Pd3P2O8 (P-1) / MACE-MPA-0 (machine-learned potential) (remark: without LO-TO splitting) / highest-frequency Γ mode without LO–TO splitting: 1040 1/cm